Simulation summary

Compound & Functional & Remark & Result \\
\hline
Hf(0001) on top of ZnGa2O4(001) & r2SCAN+rVV10 & the interface didn't stay intact; this method failed its lab check & work of separation 3.00 J/m²; work of adhesion (at most twice the metal's surface energy) 3.00 J/m²; contact angle 67 degrees \\
P4/nmm SrHCl(001) on R-3 CaSnO3(01-12) & r2SCAN+rVV10 & - & work of separation 0.71 J/m²; shortest distance across 2.65 Å; interface dipole 0.90 eV \\
R-3m MoB2(10-14)/R-3m KPrTe2(0001) junction & r2SCAN+rVV10 & - & shortest distance across 3.10 Å; interface dipole 2.37 eV \\
Pm-3m BaSnO3(100) with a R3m NiS(11-20) overlayer & r2SCAN+rVV10 with HSE06 band edges & this method failed a lab check: a barrier's change between two metals on one substrate & electron barrier 0.52 eV; hole barrier 2.07 eV \\
P-3m1 HfSe2(0001) on R-3m MgAl2Se4(0001) & r2SCAN+rVV10 with HSE06 band edges & - & valence offset (film less substrate) -0.58 eV; conduction offset (film less substrate) -1.54 eV \\
Pm-3m FeNi3(111)/Pbcn AlTaO4(010) junction & r2SCAN+rVV10 & this method failed a lab check: work of separation & work of separation 1.52 J/m² \\
P-42_1c Pd4S(110)/C2/m Ca3V2O8(100) junction & r2SCAN+rVV10 & - & shortest distance across 2.15 Å; interface dipole 0.87 eV \\
TaC on top of InAlAs2(110) & r²SCAN & - & interface energy 1.41 J/m² \\